Computed values

- Au2NiGa [I4/mmm]: GGA-PBEsol formation energy per atom -0.09 eV atom⁻¹
- Ti2Mn [I4/mmm]: RPA@r2SCAN formation energy per atom -0.12 eV atom⁻¹